rev-vdW-DF2 gives dissociation of adsorbed CH₃NCH into CH₃NC* and H* on Si-terminated Mo₅Si₃(110) (remark: this method missed its lab check; the barrier may be too low, as DFT didn't follow the whole path; a much lower path may exist) a forward activation barrier from the adsorbed reactant of 1.25 eV.

CCSD(T)//ωB97X-D3(BJ) predicts that the gas-phase dissociative electron attachment e⁻ + TeH(OtBu) → Te(OtBu) + H⁻ (remark: not checked against measurements) has an Eth (thermochemical, 0 K) of 1.89 eV.

r2SCAN+rVV10 gives the band of the antisymmetric N-C stretch of CH3 bonded to N (mixed with the rock of CH3 bonded to N; the higher in wavenumber of 2 such; one mode per cell) at the reacting site after the step SiMe2(NMe2)2 → SiMe2(NMe2)* + NMe2* on pristine m-HfO₂(1̄11) surface (1.3 nm² per periodic cell) (remark: not checked against measurements; the product may have lower forms) an infrared intensity per cell for polarization perpendicular to the surface of 0.3 km/mol.

PBEsol ΔSCF on HSE06 geometries predicts that an N atom (bonded to 3 Si at 1.72 to 1.76 Å; 2.7 Å from the defect's centre; 0.3 Å into the amorphous SiO2 from the interface) at a regular Si-Si bond with added NH (charge 0; 0.8 Å into the Si from the interface) in a stack of nitrided SiO2 on Si(001) (remark: atoms' shifts narrowly missed their lab check; one small model of the interface) has a N 1s peak position in binding energy (zero at the Si VBM, one-point experimental calibration) of 397.54 eV.

rev-vdW-DF2//r2SCAN+rVV10 predicts that the reaction Pd* + Cl* + HNMe2(g) → Pd(NMe2)* + HCl(g) at a top Pd atom (originally bonded to 4 Cl) on α-PdCl₂ (110) (1.55 nm² slab cell) (remark: not checked against measurements) has an energy change on ligand uptake of -0.14 eV.

ωB97X-D3(BJ) gives gaseous PtH(SH)Cl2(CO) (remark: a species has a lower, rearranged form) a dipole moment of 2.63 D.

DFT-PBEsol gives the band of the bend of GeH bonded to Ge and two Si (2 modes per cell) at the reacting site before the step Br* + H* → HBr(g) (at two bonded surface atoms (Ge-Br and Ge-H)) on Si(110) surface with all other sites capped by H (1.3 nm² per periodic cell) (remark: not checked against measurements) an infrared intensity per cell for polarization perpendicular to the surface of 0.7 km/mol.

PBEsol on r2SCAN geometries gives substitutional B on the Ni site in amorphous Ni₅₅W₄₅ (mean of the per-site values) (remark: not checked against measurements; a learned potential made the glass; only 2 sites gave a value; sites were chosen for an easy hop of the host's atom) a vacancy exchange barrier with a neighboring Ni vacancy of 0.73 eV.

DFT-r2SCAN gives In-site Fe in the core of the 30° In-core Shockley partial in InP [#216] (Burgers vector 1/6⟨112⟩, line along ⟨110⟩, glide plane (111), core structure: glide set, with its core atoms paired along the line, one defect per 16.7 Å of line) (remark: this method missed its lab check in Si) a dislocation binding energy of the defect with charge 0, positive if attractive of 0.26 eV.

r2SCAN on HSE06 geometries gives the (F_O–Hᵢ) defect complex in zircon-type ZrSiO₄ (charge -1, spin 1/2, about C1 symmetry, nucleus: Si with 1 H at 1.46 Å, 3 O at 1.65 to 1.68 Å and 1 F at 1.96 Å, 3.63 Å from the atom with the most spin) a spin-up minus spin-down electron count in the atom's Voronoi cell of 0.011 electrons.

optB88-vdW//rev-vdW-DF2 gives the reaction Co(iPr-dad)2(g) + Si2H6(g) → CoSi2(s) + 2 iPr-dad(g) + 3 H2(g) (iPr-dad: 1,4-diisopropyl-1,4-diazabutadiene) (remark: this method missed its lab check, putting depositions too far uphill) an electronic energy of reaction of -0.86 eV, a ΔrG at 200 °C, pi = 1 bar for every gas of -2.86 eV, a ΔrG at 300 °C, pi = 1 bar for every gas of -3.24 eV and a ΔrG at 400 °C, pi = 1 bar for every gas of -3.62 eV.

DFT-r2SCAN predicts that N on Si's site with added H near the interface of nitrided SiO2 on 4H-SiC(11-20) (2.3 Å into the 4H-SiC from interface 1) (remark: one site in one model; a metastable level in HSE06; the same calculation in HSE06 missed its lab check) has a -1/-2 CTL referenced to the 4H-SiC VBM of 2.53 eV.

PBE0-D3(BJ)//ωB97X-D3(BJ) gives TiCl₄ + CH₃SH → Ti(CH₃S)Cl₃ + HCl (gas-phase protonolysis) (remark: the same calculation in ωB97M-V missed its lab check on activation energies) a ΔH‡ (298 K, singlet path, vs. separated reactants) of 57.1 kJ/mol.

DD-PBE0 on HSE06 geometries gives the (F_N–P_N) defect complex in wurtzite GaN (charge +1, spin 1/2, about C1 symmetry, nucleus: Ga with 4 N at 1.93 to 1.95 Å, 5.17 Å from the atom with the most spin) (remark: this charge is never the stable one) a spin-up minus spin-down electron count in the atom's Voronoi cell of 0.007 electrons.

LDA on r2SCAN+rVV10 geometries gives the 180° domain wall on (110) in polar orthorhombic (Pca21) Hf0.75Zr0.25O2 (with the tetragonal pattern reversed and the polar layers in register, cations ordered with one Zr in each 12-atom cell) (remark: not checked against measurements) a domain wall energy density of 172 mJ/m² and a domain-wall propagation barrier for one step of the whole wall, O crossing the cation plane of 48.3 mJ/m².

PBEsol on r2SCAN+rVV10 geometries gives a free-standing rutile (P42/mnm) GeO₂(101) slab with 6 cation layers (2 adsorbed NH₃ per face in a 2×1 cell (46 Å²)) (remark: not checked against measurements; sensitive to the arrangement of H) a magnitude of the vacuum-level step across the film of 0.00 eV.

DD-PBE0 on HSE06 geometries predicts that the (Ga_Al–La_Al) defect complex in alpha-Al₂O₃ [#167] (charge +2, spin 1, about C1 symmetry, nucleus: O with 2 Al at 1.89 to 1.94 Å, 1 Ga at 1.94 Å, 1 O at 2.17 Å and 1 La at 2.23 Å, 2.17 Å from the atom with the most spin) has an a_iso(¹⁷O) of -32.8 MHz, an A_dip(¹⁷O) (A∥ = A_iso + 2A_dip) of -23.0 MHz, an e²qQ/h for ¹⁷O of -3.80 MHz and a spin-up minus spin-down electron count in the atom's Voronoi cell of 0.265 electrons.

LAK on r2SCAN geometries predicts that an O atom (bonded to 1 In and 3 Zn; 2.72 Å from the defect) at interstitial H (charge +1; as a hydroxyl; nearest metals Zn at 2.4 Å, Zn at 2.4 Å, Zn at 2.5 Å, Zn at 2.6 Å and In at 2.6 Å) in amorphous In-Zn oxide (In:Zn = 1:2) (remark: such values missed their lab check; a learned potential made the glass) has a ¹⁷O quadrupole coupling C_Q (eQV_zz/h) of -1.77 MHz.

LAK on r2SCAN geometries gives an O atom (bonded to 2 In and 2 Zn; 3.63 Å from the defect) at interstitial H (charge +1; as a hydroxyl; nearest metals In at 2.6 Å, In at 2.7 Å, In at 2.8 Å, In at 2.9 Å and In at 3.1 Å) in amorphous In-Zn oxide (In:Zn = 5:1) (remark: such values missed their lab check; a learned potential made the glass) a ¹⁷O quadrupole coupling C_Q (eQV_zz/h) of 1.95 MHz.

RPBE ΔSCF on r2SCAN+rVV10 geometries gives an F atom (bonded to Ti of the surface) of adsorbed atomic F on TiN(111), with a full layer of NH in the places of the next N (coverage 1.08 per nm²) (remark: its lab check passed, but had no case like this; an idealized termination; a bond of the surface opens; the hole is probably overscreened in this small cell) a F 1s core-level binding energy relative to EF (calibrated against one experimental peak) of 685.53 eV.

r2SCAN+rVV10 gives 2-atom Fe cluster on a free-standing MoS₂ monolayer with 1/16 of the top-layer S atoms removed (lowest-lying isomer found, unreacted with the support) (remark: this method missed its lab check; its magnetic state differs between methods) a formation energy per atom relative to the bulk metal of 1.66 eV and an energy released per atom on forming the adsorbed cluster from free gas-phase atoms (positive if exothermic) of 3.22 eV.

PBEsol on HSE06 geometries predicts that the Mo_Ti defect in rutile (TiO₂) (charge +1, spin 1/2, about Cs symmetry, nucleus: Ti with 6 O at 1.94 to 2.01 Å, 3.6 Å from the atom with the most spin, mean of 2 alike) (remark: its structure isn't quite that of the measured centre) has a spin-up minus spin-down electron count in the atom's Voronoi cell of 0.021 electrons.

DD-PBE0 on r2SCAN geometries gives cobalt interstitial in amorphous GeO₂ (total cell charge 0, mean over cells of the lowest-energy site) (remark: not checked against measurements; a learned potential made the glass) a solution energy (atomic Co reference) of -3.37 eV.

harmonic transition-state theory on rev-vdW-DF2 predicts that the reaction IrCp(CO)2* → Ir(cyclo[CCHCHCHCH])(CO)2* + H* on Ir(211) precovered with 5.5 H per nm² (slab cell with a surface area of 1.82 nm²) (remark: this method missed its lab check on clean surfaces' barriers; an adsorbate's ring lies on the surface, and has nearly left its metal; may be too fast, as any rise to the separated fragments isn't counted) has a log10 of the forward rate coefficient in s⁻¹ at 200 °C of 7.3, a log10 of the forward rate coefficient in s⁻¹ at 300 °C of 8.5 and a log10 of the forward rate coefficient in s⁻¹ at 400 °C of 9.4.